DFT results

Y2Si3Ge3 (space group C2/m), 2 + 2 superlattice | r2SCAN | average distance d_avg from Ge to the 2 nearest atoms: 2.556 Å | average distance d_avg from Si to the 2 nearest atoms: 2.469 Å
Ir2SiGeP2 (space group Pm), 1 + 1 superlattice | r2SCAN | average distance d_avg from Ge to the 6 nearest atoms: 2.613 Å | average distance d_avg from Si to the 6 nearest atoms: 2.575 Å
Sn2Ir2SeS (space group P-1, #2), 4/4 superlattice | PBEsol | atomic volume: 19.3 Å³/atom
AgNi2RhMg4 (space group R-3m, #166) | r2SCAN | atomic volume: 14.9 Å³/atom
Ni2Pt4Zr3Hf3 (space group Pm, #6), 1/1 superlattice | r2SCAN | mean density of states in a window of roughly ±0.4 eV centred on EF: 0.662 states/eV per atom
BiYO3 (space group P-3m1, #164), 2/2 superlattice | PBEsol | conduction-band effective mass: 0.56 m₀
PdTiGe (space group Pnma, #62) | mBEEF (remark: doubtful: it includes the strain energy of another functional's geometry) | ΔEf: -0.83 eV atom⁻¹
L21 Co2MnGe | PBEsol | magnetization M: 1.25 μ_B/atom [expt.: saturation moment per atom = 1.23 μB (Heusler)]
PtAlMo6 (space group P-4m2, #115), 2/2 superlattice | PET-MAD-S 1.6 (machine-learned potential) | ΔEf: -0.20 eV atom⁻¹
Bi2CoLa (space group P4/nmm, #129) | MACE-MPA-0 (machine-learned potential) | atomic volume: 26.3 Å³/atom
AuCuAgI2Br2 (space group C2, #5), 1/1 superlattice | WC | atomic volume: 29.1 Å³/atom
CoFeSrP2 (space group I-4m2, #119) | MACE-MPA-0 (machine-learned potential) | arithmetic mean of the Voigt and Reuss shear moduli: 45.91 GPa | E_Hill: 118.2 GPa | C11: 196.2 GPa | C12: 53.43 GPa | C13: 64.62 GPa | C33: 105.7 GPa
ordered Zr0.5Ti0.5S (space group Pmma, #51), 1/1 superlattice | r2SCAN | ΔEf: -1.65 eV atom⁻¹
rock-salt CaO (space group Fm-3m, #225) | DD-RSH-CAM | calculated Eg: 6.98 eV [expt.: band gap = 7.0 eV]
Ru2Mn2ScLuSi2Ge2 (space group C222, #21), 1/1 superlattice | PBEsol | mean density of states in a window of roughly ±0.4 eV centred on EF: 0.498 states/eV per atom | spin polarisation near the Fermi level: -9.94 % | max. atomic spin moment ms: 2.542 μB
Zn2SiGeP2Sb2 (space group P1, #1), 1/1 superlattice | PBEsol | harmonic mean of the directional hole effective masses: 0.154 m₀